r²SCAN+rVV10 shifted to the HSE06 gap run on 1,4-dichlorobenzene (C6H4Cl2) [P21/c, No. 14] finished: n(589 nm) at 9° from the a axis = 1.64, index of refraction along b at a wavelength of 589 nm = 1.89, 589 nm index of refraction with vibration direction nearly normal to (001) = 2.00
r²SCAN+rVV10 run on MgBaSe2 [Pnma, No. 62] finished: E_f = -1.92 eV per atom
r²SCAN+rVV10 run on PaCuCsTe4 [P21/m, No. 11] finished: density of states at the Fermi energy including spin-orbit interaction = 0.25 per eV per atom
r2SCAN run on Ga3Ir4HfY2 [P-4m2, No. 115] finished: number of 4d electrons per yttrium atom in filled states = 1.8, occupied Y 4d band centre relative to EF = -2.78 eV, number of 5d electrons per hafnium atom in filled states = 2.9, occupied Hf 5d band centre relative to EF = -2.90 eV, number of 5d electrons per iridium atom in filled states = 8.1, occupied Ir 5d band centre relative to EF = -2.74 eV
r2SCAN run on Ga4Cu3IrSr2 [P-4m2, No. 115] finished: interband imaginary permittivity ε″ at 0.5 eV = 78, interband imaginary permittivity ε″ at 0.75 eV = 56, interband imaginary permittivity ε″ at 1 eV = 39, interband imaginary permittivity ε″ at 1.25 eV = 31, interband imaginary permittivity ε″ at 1.5 eV = 24, interband imaginary permittivity ε″ at 2 eV = 12
r²SCAN+U run on PuAgCa2O6 [C2/m, No. 12] finished: E_f = -2.44 eV per atom
r²SCAN+rVV10 run on Zn3Cs2Te4 [Ibam, No. 72] finished: number of 5p electrons per cesium atom in filled states = 6.0, Cs 5p-band center vs. VBM (occupied states) = -8.53 eV, number of 3d electrons per zinc atom in filled states = 10, Zn 3d-band center vs. VBM (occupied states) = -6.56 eV, number of 5s electrons per tellurium atom in filled states = 1.9, Te 5s-band center vs. VBM (occupied states) = -10.48 eV
r²SCAN+rVV10 run on RhCaSr3 [C2221, No. 20] finished: shortest Ca–Rh bond length = 2.83 Å, shortest Sr–Rh bond length = 2.87 Å